DFT results

- WSi3O8 (space group Immm, No. 71): SOGGA formation energy -2.4 eV/atom
- In6N4PAs (space group P3m1), O substituting for N (site 3 of 4), 1 in 12: r2SCAN substitution energy -2.4 eV